## ordered Sn0.125Si0.875 (space group #38), +2.25% uniaxial strain along [001]
r2SCAN results
lattice constant a: 3.920 angstrom
b-axis length: 7.849 angstrom
c-axis length: 11.42 angstrom
calculated density: 2.979 g/cm^3
mean NN distance: 2.389 angstrom
shortest Si–neighbor distance in the first coordination shell: 2.340 angstrom

## Co5IrNi3 (space group #157)
PBEsol+SOC results
remark: doubtful: it includes the strain energy of another functional's geometry
enthalpy of mixing ΔH_mix from the P-3m1 end members Ir2Ni and Co2Ni: 11.39 meV/atom